DFT results

Si(100)-(2×1), with one H on each dimer atom, S atom (in ClOS; bonded to O and Cl) of reacted SOCl2 (split into ClOS (on Si) and Cl (on Si)), coverage 0.85 per nm²; r²SCAN ΔSCF on r²SCAN+rVV10 geometries (remark: not checked against measurements; other products may be lower); initial-state part of the S 2p3/2 shift (relative to S bonded to O and 2 Cl in gaseous SOCl2): -2.91 eV